Simulation summary

Task: estimate the transition-state theory on ωB97M-V//PBE0-D3(BJ) result for the gas-phase reaction Mo(NEt2)5 → MoH(NEt2)4 + EtN=CHMe (remark: not checked against measurements).
Answer: log10 k∞ (s⁻¹) at 200 °C -4.1, log10 k∞ (s⁻¹) at 300 °C -1.1 and log10 k∞ (s⁻¹) at 400 °C 1.1

Q: What does r²SCAN+rVV10//rev-vdW-DF2 give for splitting of Rh(CH$_3$)(PF$_3$)$_2$* into Rh(PF$_3$)$_2$* + CH$_3$* on the mixed aluminum/rhodium-terminated RhAl(110) surface (remark: the same calculation in rev-vdW-DF2 missed its lab check)?
A: The E$_a$ from the adsorbed reactant is 0.10 eV.

Task: estimate the r²SCAN+rVV10 result for HfO$_2$ with the antipolar Pbca structure (in-plane cell vectors of the polar phase's (011) plane scaled by +3% biaxial strain, own orientation of lowest energy).
Answer: ECN of Hf 6.8, average length of bonds to Hf 2.157 Å, ECN of O 3.4 and average length of bonds to O 2.156 Å

Task: estimate the PBEsol on r²SCAN geometries result for an Ru atom occupying an Ti site in amorphous Ti$_{42}$C$_{17}$N$_{41}$ (arithmetic mean over sites) (remark: not checked against measurements; a learned potential made the glass; sites were chosen for an easy hop of the host's atom).
Answer: solute–vacancy binding energy for an adjacent Ti vacancy (positive = attraction) 0.17 eV, hopping barrier to a neighbouring vacant Ti site 1.44 eV and ΔQ relative to Ti self-diffusion (ΔE$_m$ − E$_b$, vacancy mechanism, E$_b$ > 0 for attraction) -0.11 eV